Formula & Space group & Case & Method & Remark & Result \\
\hline
Hf$_{3}$TiAs$_{4}$ & P3m1 & substitutional vanadium on the titanium site, 1 out of 4 & GGA-PBEsol & - & density of states within about 0.4 eV of the Fermi level 0.391 states/eV per atom; spin polarisation near the Fermi level 7.02 %; net spin moment of the cell 0.764 μB; largest spin moment on one atom 1.015 μB \\
Sc$_{4}$SbBi$_{3}$ & P2/c & point defect Pb$_{Sc}$ (next to 5 Bi and 1 Sb), Pb doping level: 6.25% & HSE & - & density of states within about 0.4 eV of the Fermi level 0.136 states/eV per atom \\
Ba3UFeSe6 & R-3c & In substituting for Fe, 1 in 4 & LDA & not the ground state & density of states within about 0.4 eV of the Fermi level 0.956 states/eV per atom; spin polarisation near the Fermi level 49.52 %; net spin moment of the cell 16.56 μB; largest spin moment on one atom 2.819 μB \\
Ba$_{5}$LaO$_{6}$ & C2/m & - & v2-sregTM & - & density of states within about 0.4 eV of the Fermi level 0.198 states/eV per atom \\
Pt5Cu & P4/mmm & - & HSE & - & density of states within about 0.4 eV of the Fermi level 0.974 states/eV per atom \\
Hf$_{2}$Zr$_{5}$C$_{7}$ & R$\bar{3}$m & neutral point defect V$_{Zr}$ (site 3 of 3), supercell of 42 atoms & HSE & - & density of states within about 0.4 eV of the Fermi level 0.221 states/eV per atom \\
Ti3Cu2O & P4132 & Ni substituting for Cu, 1 in 8 & GGA-PBEsol & - & density of states within about 0.4 eV of the Fermi level 0.930 states/eV per atom \\
Ti2V3Fe & R-3m & W substituting for Ti, 1 in 8 & HSE & - & density of states within about 0.4 eV of the Fermi level 0.488 states/eV per atom \\
Ba$_{3}$MgO & Pm$\bar{3}$m & neutral point defect V$_{Mg}$, supercell of 40 atoms & GGA-PBEsol & - & density of states within about 0.4 eV of the Fermi level 0.929 states/eV per atom \\
WCr$_{4}$ & I4/m & neutral point defect O$_{i}$, supercell of 25 atoms & HSE & - & density of states within about 0.4 eV of the Fermi level 0.501 states/eV per atom \\
HfAuAl & P-6m2 & neutral Au-on-Hf antisite, 36-atom cell & GGA-PBEsol & - & density of states within about 0.4 eV of the Fermi level 0.503 states/eV per atom \\
211 MAX phase vanadium aluminium carbide & - & point defect Pb$_{V}$, Pb doping level: 6.25% & HSE & - & density of states within about 0.4 eV of the Fermi level 0.388 states/eV per atom \\
LaAu$_{9}$Zn$_{3}$ & P$\bar{1}$ & neutral point defect V$_{Au}$ (12-fold site), supercell of 26 atoms & WC & - & density of states within about 0.4 eV of the Fermi level 0.341 states/eV per atom \\
HfMoN2 & P-6m2 & neutral N vacancy (next to 3 Hf and 3 Mo), 32-atom cell & GGA-PBEsol & - & density of states within about 0.4 eV of the Fermi level 0.398 states/eV per atom \\
La$_{8}$Sn$_{5}$Te & I$\bar{4}$ & - & LDA & - & density of states within about 0.4 eV of the Fermi level 0.755 states/eV per atom \\
ScCu2Al3 & P6/mmm & - & r²SCAN & - & density of states within about 0.4 eV of the Fermi level 0.280 states/eV per atom \\
HfTi$_{2}$N & Cmmm & point defect Cr$_{Ti}$, 1 out of 18 & GGA-PBEsol & - & density of states within about 0.4 eV of the Fermi level 0.558 states/eV per atom \\
Sr$_{2}$PtNSb & P4/mmm & - & BEEF-vdW & - & density of states within about 0.4 eV of the Fermi level 0.324 states/eV per atom \\
Cu$_{2}$C$_{3}$S$_{3}$ & P$\bar{1}$ & point defect Pt$_{Cu}$ (site 3 of 3), 1 out of 8 & SG4 & - & density of states within about 0.4 eV of the Fermi level 0.245 states/eV per atom \\
Ti$_{3}$Nb$_{2}$Ge$_{3}$ & P6$_{3}$/mcm & point defect Hf$_{Ti}$, 1 out of 12 & HSE & - & density of states within about 0.4 eV of the Fermi level 0.495 states/eV per atom \\
Ta$_{3}$MnGa$_{2}$C$_{2}$ & P3m1 & point defect Mo$_{Ta}$ (site 2 of 3), 1 out of 12 & r²SCAN & - & density of states within about 0.4 eV of the Fermi level 0.338 states/eV per atom; spin polarisation near the Fermi level -18.66 %; largest spin moment on one atom 3.028 μB \\
hexagonal pentatitanium trisilicide & - & - & r²SCAN & - & density of states within about 0.4 eV of the Fermi level 0.643 states/eV per atom \\
Ta$_{8}$Pt & I4/mmm & neutral point defect Pt$_{Ta}$ (8-fold site), supercell of 27 atoms & HSE & - & density of states within about 0.4 eV of the Fermi level 0.657 states/eV per atom \\
HfTaW$_{2}$Si$_{2}$ & Fmm2 & neutral point defect Ta$_{W}$, supercell of 36 atoms & r²SCAN & - & density of states within about 0.4 eV of the Fermi level 0.611 states/eV per atom \\
WRh3 & P63/mmc & Ir substituting for Rh, 1 in 18 & r2SCAN+SOC & doubtful: the average over energy may be far from the value at the Fermi level itself, and can even change the other way & density of states within about 0.4 eV of the Fermi level 0.683 states/eV per atom \\
RuPt$_{2}$Ni$_{2}$Al$_{5}$ & P4mm & point defect Sn$_{Al}$ (site 2 of 5), Sn doping level: 4% & GGA-PBEsol & - & density of states within about 0.4 eV of the Fermi level 0.377 states/eV per atom \\
Pt$_{2}$Si$_{3}$ & P6$_{3}$/mmc & point defect Pb$_{Pt}$, 1 out of 12 & r2SCAN+SOC & - & density of states within about 0.4 eV of the Fermi level 0.275 states/eV per atom \\
tantalum disulphide & R$\bar{3}$m & point defect Ru$_{Ta}$, Ru doping level: 25% & rVV10 & - & density of states within about 0.4 eV of the Fermi level 0.579 states/eV per atom; spin polarisation near the Fermi level -10.65 %; net spin moment of the cell 1.696 μB; largest spin moment on one atom 1.145 μB \\
HfPd2In & P4/mmm & Pb substituting for In, under +1.6% of biaxial strain in the (001) plane (on the ordered crystal's own axes), 1 in 8 & HSE12s & - & density of states within about 0.4 eV of the Fermi level 0.366 states/eV per atom \\
NaRuO$_{3}$ & C2/m & - & GGA-PBEsol & - & density of states within about 0.4 eV of the Fermi level 0.489 states/eV per atom \\
Sr$_{3}$BiO$_{6}$ & R$\bar{3}$ & point defect Sn$_{Bi}$ (site 2 of 2), 1 out of 4 & r2SCAN+D3(BJ) & - & density of states within about 0.4 eV of the Fermi level 0.992 states/eV per atom \\
Y$_{3}$Ru$_{2}$Al$_{9}$ & Immm & neutral point defect V$_{Ru}$, supercell of 28 atoms & r²SCAN & - & density of states within about 0.4 eV of the Fermi level 0.397 states/eV per atom \\